{"formula": "amorphous InGaZnO4 (a-InGaZnO4)", "case": "H atom (neighbours Zn at 1.71 Å (which has 4 O), Zn at 1.80 Å (4 O); nearest O at 2.58 and 2.69 Å) at an O vacancy holding two H (charge 0; as two H on metals; the missing O was bonded to 2 In, 1 Ga and 1 Zn; nearest metals Ga at 2.1 Å, In at 2.2 Å, Zn at 2.3 Å, In at 2.5 Å and Zn at 3.2 Å)", "xc": "HSE06 on r2SCAN geometries", "remark": "such values missed their lab check, which had only other elements; a learned potential made the glass; the sign means little, as η is near 1", "²H NMR quadrupolar coupling parameter C_Q [MHz]": -0.033, "quadrupole asymmetry parameter η": 0.97}
{"formula": "amorphous phase of In-Ga-Zn-O with 1:1:4 cation stoichiometry", "case": "H atom (of a hydroxyl; nearest O at 0.983 and 1.82 Å; its O has Ga at 1.91 Å (which has 4 O), Zn at 2.06 Å (3 O), Zn at 2.46 Å (5 O)) at interstitial H (charge -1; as a hydroxyl; nearest metals Ga at 2.4 Å, Zn at 2.5 Å, Zn at 2.6 Å, Ga at 2.8 Å and Ga at 3.0 Å)", "xc": "r²SCAN", "remark": "such values missed their lab check, which had only other elements; a learned potential made the glass; it may ionize in a larger cell; metals trap two of the electrons, and in HSE06 such forms are almost never as stable as charge +1", "²H NMR quadrupolar coupling parameter C_Q [MHz]": 0.238, "quadrupole asymmetry parameter η": 0.04}
{"formula": "amorphous In-Ga-Zn oxide (In:Ga:Zn = 5:1:3)", "case": "H atom (neighbours In at 2.00 Å (which has 5 O), In at 2.05 Å (5 O), In at 2.29 Å (5 O); nearest O at 2.45 and 2.50 Å) at interstitial H (charge -1; as H on metal; nearest metals In at 2.0 Å, In at 2.1 Å, In at 2.3 Å, Zn at 2.8 Å and Ga at 3.4 Å)", "xc": "LAK on r2SCAN geometries", "remark": "such values missed their lab check, which had only other elements; a learned potential made the glass; usually not the lowest form at this charge", "²H NMR quadrupolar coupling parameter C_Q [MHz]": 0.023, "quadrupole asymmetry parameter η": 0.81}
{"formula": "amorphous phase of In-Ga-Zn-O with 3:1:1 cation stoichiometry", "case": "H atom (neighbours Zn at 1.76 Å (which has 3 O), In at 1.91 Å (5 O), In at 2.01 Å (5 O); nearest O at 2.49 and 2.57 Å) at an O vacancy holding one H (charge -1; as H on metal; the missing O was bonded to 2 In and 1 Zn; nearest metals In at 1.6 Å, In at 2.1 Å, In at 2.2 Å, Zn at 2.6 Å and Zn at 3.1 Å)", "xc": "r²SCAN", "remark": "such values missed their lab check, which had only other elements; a learned potential made the glass; it may ionize in a larger cell; metals trap two of the electrons, and in HSE06 such forms are almost never as stable as charge +1", "²H NMR quadrupolar coupling parameter C_Q [MHz]": -0.047, "quadrupole asymmetry parameter η": 0.12}
{"formula": "amorphous phase of In-Ga-Zn-O with 1:3:2 cation stoichiometry", "case": "H atom (of a hydroxyl; nearest O at 0.987 and 1.71 Å; its O has Ga at 1.89 Å (which has 5 O), Ga at 1.94 Å (5 O)) at an O vacancy holding two H (charge +2; as one H on metal and a hydroxyl; the missing O was bonded to 1 Ga and 3 Zn; nearest metals Ga at 1.7 Å, Zn at 2.1 Å, Zn at 2.2 Å, Zn at 2.7 Å and Ga at 3.0 Å)", "xc": "r²SCAN", "remark": "such values missed their lab check, which had only other elements; a learned potential made the glass; includes a lasting rearrangement of the glass", "²H NMR quadrupolar coupling parameter C_Q [MHz]": 0.224, "quadrupole asymmetry parameter η": 0.10}